At the PBE level, the (001) face of NiAl2 [No. 71] (16.0 Å thick film) shows a mean distance to the nearest neighbour of 2.558 Å, a distance between the film's outermost nuclei of 14.77 Å and a shortest distance between two atoms of 2.539 Å. At the PBEsol level, the (100) face of Ni4As3Bi [No. 44] (5.5 Å thick film) shows a mean distance to the nearest neighbour of 2.335 Å, a distance between the film's outermost nuclei of 4.117 Å and a shortest distance between two atoms of 2.231 Å. At the PBE level, the (110) face of zinc blende InSb (11.7 Å thick film) shows a mean distance to the nearest neighbour of 2.860 Å, a distance between the film's outermost nuclei of 9.931 Å and a shortest distance between two atoms of 2.841 Å. At the PBEsol level, a (110) surface slab of RuNiSi2 (about 8 Å thick, with cobalt in place of the outermost ruthenium) shows a mean distance to the nearest neighbour of 2.384 Å, a height between the outermost atoms of 6.259 Å and a distance from a replaced site to the nearest atom of the rest of the film of 2.274 Å. According to PBE, the (11-20) face of PbCdSSe [No. 160] (4.1 Å thick film) has a mean distance to the nearest neighbour of 2.594 Å, a distance between the film's outermost nuclei of 2.315 Å and a shortest distance between two atoms of 2.525 Å. At the r²SCAN+D3(BJ) level, a 2D sheet of hexagonal ZnIn2S4 [No. 186] (layer count 1) shows a mean distance to the nearest neighbour of 2.408 Å, a height between the outermost atoms of 9.455 Å and a lattice constant a of 3.870 Å. According to PBEsol, a 2D sheet of Sn3GeS2Se6 has a mean distance to the nearest neighbour of 2.566 Å, a height between the outermost atoms of 3.168 Å, a lattice constant a of 7.425 Å, a lattice constant b of 12.84 Å, a mean distance from Sn to its 6 nearest neighbours of 2.663 Å and a mean distance from Ge to its 6 nearest neighbours of 2.559 Å. According to PBEsol, the (100) face of SnSiO4 [No. 31] (5.9 Å thick film) has a mean distance to the nearest neighbour of 1.769 Å, a distance between the film's outermost nuclei of 5.979 Å and a shortest distance between two atoms of 1.639 Å. At the r2SCAN level, the (001) face of Ni3In2Sb2 [No. 12] (5.0 Å thick film) shows a mean distance to the nearest neighbour of 2.549 Å, a distance between the film's outermost nuclei of 3.178 Å and a shortest distance between two atoms of 2.533 Å. According to PBE, the (11-20) surface of InGaAs2 [P3m1] (8.4 Å film) has a mean distance to the nearest neighbour of 2.517 Å, a distance between the film's outermost nuclei of 7.051 Å and a shortest distance between two atoms of 2.444 Å. According to PBE, the (110) face of PtAl [No. 123] (9.1 Å thick film) has a mean distance to the nearest neighbour of 2.615 Å, a distance between the film's outermost nuclei of 6.810 Å and a shortest distance between two atoms of 2.556 Å. At the PBE level, the (110) face of B2 HfCo (6.7 Å thick film) shows a mean distance to the nearest neighbour of 2.643 Å, a distance between the film's outermost nuclei of 4.483 Å and a shortest distance between two atoms of 2.545 Å.